Relaxed structures from a DFT study of Mo at the Σ9 (114)[1-10] symmetric tilt grain boundary in fcc Rh

They can include metastable forms and reference structures, such as a clean host or a free molecule. Learned potentials proposed many of the starting structures, and made any amorphous part.

A bicrystal and its third vector (MoRh215), relaxed in r2SCAN:
216
Lattice="10.7498 0 0 5.3749 11.4019 0.0084 0 0.0181 24.5058" pbc="T T T"
Rh 3.36 2.841 0.063
Rh 6.047 2.841 0.064
Rh 8.733 2.841 0.063
Rh 11.422 2.841 0.064
Rh 6.047 10.679 0.661
Rh 8.735 10.68 0.66
Rh 11.422 10.68 0.659
Rh 14.108 10.68 0.66
Rh 3.359 6.332 1.079
Rh 6.047 6.334 1.081
Rh 8.734 6.332 1.079
Rh 11.422 6.331 1.08
Rh 2.017 1.374 1.724
Rh 4.703 1.374 1.726
Rh 7.39 1.374 1.726
Rh 10.077 1.374 1.724
Rh 2.014 4.126 2.219
Rh 4.702 4.123 2.219
Rh 7.389 4.123 2.219
Rh 10.076 4.127 2.219
Rh 8.732 8.625 2.242
Rh 11.421 8.624 2.241
Rh 14.109 8.625 2.242
Rh 6.046 8.625 2.251
Rh 6.047 11.067 3.199
Rh 8.735 11.064 3.198
Rh 11.422 11.062 3.198
Rh 14.109 11.064 3.198
Rh 4.702 6.618 3.372
Rh 7.392 6.619 3.373
Rh 10.079 6.622 3.373
Rh 12.765 6.622 3.373
Rh 3.359 2.266 3.841
Rh 6.047 2.266 3.845
Rh 8.735 2.267 3.841
Rh 11.422 2.27 3.839
Rh 4.703 9.166 4.444
Rh 7.39 9.166 4.444
Rh 10.079 9.165 4.446
Rh 12.764 9.165 4.446
Rh 3.36 4.725 4.647
Rh 8.733 4.725 4.647
Rh 11.421 4.728 4.648
Rh 6.046 4.726 4.651
Rh 2.015 0.381 5.331
Rh 4.702 0.376 5.332
Rh 7.391 0.376 5.332
Rh 10.079 0.381 5.331
Rh 6.047 7.222 5.626
Rh 8.734 7.227 5.626
Rh 11.421 7.226 5.633
Rh 14.11 7.227 5.626
Rh 4.702 2.847 6.128
Rh 7.391 2.847 6.128
Rh 2.014 2.85 6.12
Rh 10.079 2.85 6.121
Rh 6.047 9.878 6.631
Rh 8.724 9.873 6.615
Rh 11.422 9.881 6.635
Rh 14.119 9.873 6.615
Rh 4.704 5.32 6.922
Rh 7.389 5.32 6.922
Rh 10.076 5.325 6.914
Rh 12.766 5.325 6.914
Rh 0.673 0.979 7.614
Rh 3.362 0.975 7.607
Rh 6.048 0.974 7.601
Rh 8.733 0.975 7.607
Rh 4.701 7.94 7.81
Rh 7.393 7.94 7.81
Rh 10.084 7.944 7.818
Rh 12.759 7.944 7.819
Rh 3.356 3.447 8.386
Rh 6.047 3.421 8.415
Rh 8.737 3.447 8.386
Rh 11.422 3.428 8.395
Rh 7.395 10.484 8.884
Rh 10.09 10.504 8.911
Rh 12.754 10.504 8.911
Rh 15.448 10.484 8.883
Rh 3.358 6.04 9.045
Rh 8.735 6.04 9.046
Rh 11.421 6.011 9.036
Rh 6.046 6.037 9.051
Rh 2.019 1.576 10.038
Rh 10.076 1.576 10.038
Rh 6.047 8.48 10.011
Rh 8.739 8.477 10.011
Rh 11.422 8.516 10.038
Rh 14.105 8.477 10.011
Rh 4.706 1.553 10.095
Rh 7.389 1.553 10.095
Rh 4.702 4.317 10.512
Rh 7.392 4.317 10.512
Rh 10.079 4.322 10.513
Rh 12.764 4.322 10.513
Rh 6.046 10.76 11.185
Rh 8.744 10.759 11.186
Mo 11.421 10.79 11.201
Rh 14.099 10.758 11.187
Rh 3.361 6.419 11.571
Rh 6.047 6.425 11.582
Rh 8.732 6.419 11.572
Rh 11.421 6.421 11.576
Rh 3.356 2.898 12.207
Rh 6.046 2.897 12.208
Rh 8.736 2.899 12.207
Rh 11.421 2.893 12.2
Rh 4.703 8.556 12.326
Rh 7.388 8.556 12.326
Rh 10.079 8.555 12.327
Rh 12.763 8.554 12.327
Rh 2.009 0.753 12.894
Rh 4.679 0.753 12.896
Rh 7.413 0.753 12.896
Rh 10.082 0.753 12.894
Rh 4.703 5.116 13.344
Rh 7.39 5.116 13.344
Rh 10.077 5.116 13.343
Rh 12.766 5.116 13.343
Rh 11.421 10.094 13.934
Rh 6.046 10.06 13.968
Rh 8.735 10.058 13.97
Rh 14.107 10.058 13.97
Rh 2.017 2.816 14.497
Rh 4.708 2.825 14.507
Rh 7.386 2.825 14.507
Rh 10.076 2.816 14.497
Rh 6.048 7.318 14.486
Rh 8.735 7.309 14.504
Rh 11.422 7.328 14.48
Rh 14.11 7.309 14.506
Rh 2.016 0.376 15.44
Rh 4.704 0.379 15.447
Rh 7.389 0.379 15.447
Rh 10.077 0.375 15.44
Rh 3.359 4.817 15.635
Rh 6.047 4.833 15.643
Rh 8.734 4.817 15.634
Rh 11.422 4.816 15.633
Rh 4.703 9.172 16.093
Rh 7.392 9.172 16.093
Rh 10.08 9.17 16.088
Rh 12.764 9.17 16.088
Rh 3.358 2.269 16.698
Rh 6.047 2.271 16.701
Rh 8.735 2.269 16.698
Rh 11.421 2.269 16.698
Rh 4.701 6.712 16.916
Rh 7.39 6.711 16.916
Rh 10.078 6.713 16.911
Rh 12.763 6.713 16.911
Rh 6.046 11.061 17.574
Rh 8.734 11.057 17.575
Rh 11.421 11.057 17.58
Rh 14.108 11.057 17.575
Rh 2.015 4.211 17.885
Rh 4.701 4.211 17.886
Rh 7.392 4.211 17.886
Rh 10.078 4.211 17.885
Rh 6.047 8.59 18.38
Rh 8.732 8.587 18.381
Rh 11.421 8.589 18.379
Rh 14.111 8.587 18.381
Rh 2.015 1.558 18.881
Rh 4.702 1.558 18.881
Rh 7.39 1.558 18.881
Rh 10.077 1.558 18.881
Rh 3.358 6.114 19.185
Rh 6.047 6.115 19.183
Rh 8.736 6.114 19.185
Rh 11.422 6.116 19.183
Rh 7.39 10.464 19.849
Rh 15.454 10.464 19.849
Rh 10.078 10.463 19.851
Rh 12.766 10.463 19.85
Rh 3.358 3.497 20.066
Rh 6.046 3.499 20.066
Rh 8.734 3.497 20.067
Rh 11.421 3.498 20.065
Rh 4.701 8.004 20.66
Rh 7.39 8.004 20.66
Rh 10.077 8.004 20.662
Rh 12.763 8.004 20.663
Rh 0.671 0.953 21.135
Rh 3.358 0.954 21.134
Rh 6.046 0.954 21.133
Rh 8.734 0.953 21.134
Rh 4.702 5.396 21.313
Rh 7.391 5.396 21.313
Rh 10.078 5.395 21.315
Rh 12.764 5.395 21.315
Rh 2.015 2.957 22.268
Rh 4.702 2.958 22.268
Rh 7.39 2.958 22.268
Rh 10.078 2.957 22.268
Rh 6.046 9.859 22.286
Rh 8.734 9.862 22.278
Rh 11.42 9.86 22.285
Rh 14.107 9.862 22.279
Rh 3.359 7.113 22.78
Rh 6.047 7.113 22.78
Rh 8.734 7.113 22.78
Rh 11.422 7.112 22.781
Rh 2.016 0.662 23.427
Rh 4.703 0.663 23.426
Rh 7.39 0.663 23.426
Rh 10.078 0.662 23.427
Rh 4.703 5.016 23.851
Rh 7.39 5.016 23.851
Rh 10.078 5.015 23.851
Rh 12.766 5.015 23.851
Rh 4.703 8.58 24.445
Rh 7.39 8.58 24.445
Rh 10.078 8.579 24.444
Rh 12.766 8.579 24.444
